{"compound": "CaNi2Al", "space_group": "P6_3/mmc", "method": "DFT-r2SCAN", "wavelength of the reflectance dip [nm]": 560, "reflectance at the dip [%]": 48}
{"compound": "Zr3Mn2Cu", "space_group": "P4/mmm", "method": "DFT-r2SCAN", "wavelength of the reflectance dip [nm]": 400, "reflectance at the dip [%]": 41}
{"compound": "Mg3Rh2IrSn3", "space_group": "P-62m", "method": "DFT-r2SCAN", "wavelength of the reflectance dip [nm]": 430, "reflectance at the dip [%]": 37}
{"compound": "Co4Ni3", "space_group": "Immm", "method": "DFT-r2SCAN", "wavelength of the reflectance dip [nm]": 540, "reflectance at the dip [%]": 61}